Computed values

silylated SiO$_{2}$ (α-cristobalite, (101) face) with 2.4 –OSi(CH₃)₃ and 2.4 residual OH per nm², C atom (in C5H8O2; bonded to H and 2 C) of reacted acetylacetone (enol) (turned into C6H11O2 (with CH3 from the slab, on Si)), coverage 0.61 × 10¹⁴ cm⁻² / r2SCAN ΔSCF on r2SCAN+rVV10 geometries (remark: not checked against measurements; one of several forms of this termination; other products may be lower) / C 1s core-level shift with respect to the C bound to H and 2 C atoms in gaseous Hacac: -1.75 eV / initial-state part of the C 1s shift (relative to C bonded to H and 2 C in gaseous Hacac): -0.72 eV / final-state (screening) part of the C 1s shift (relative to C bonded to H and 2 C in gaseous Hacac): -1.03 eV
O(2×2)/Ru(0001) surface with hcp-site O at 1/4 ML coverage, C atom (bonded to 3 H and C; one of 3 alike) of intact adsorbed tBuCOOH, coverage 0.99 × 10¹⁴ cm⁻² / PBEsol ΔSCF on r2SCAN+rVV10 geometries (remark: not checked against measurements; the hole is probably overscreened in this small cell; a charge-transfer final state, so the main line may lie higher) / core-level C 1s binding-energy shift (relative to C bonded to 3 H and C in gaseous tBuCOOH, after adding the adsorbate-free surface's work function): 0.22 eV